Simulation summary

* CoNiSi₄ (space group #166), (11-20) face, 5.6 Å thick: LDA average nearest-neighbor distance 2.276 Å, slab thickness d between the centres of the outermost atoms 3.809 Å, minimum distance between any two atoms 2.257 Å
* wurtzite ZnSe (space group P63mc), As substituting for Se, under +0.75% of biaxial strain in the (0001) plane, 1 in 18: WC calculated E_LUMO − E_HOMO 0.000 eV